Formula; Space group; Case; Theory; Remark; Formation energy [eV]
TaCuAl6; P4/mmm; neutral Cu vacancy, 32-atom cell, from the pure elements; GGA-PBEsol; -; 1.07
monoclinic Ge6SSeTe4; Pm; neutral selenium-on-germanium antisite defect (next to 1 S), 24-atom cell, from the pure elements; BEEF-vdW; doubtful: it includes the strain energy of another functional's geometry; 0.86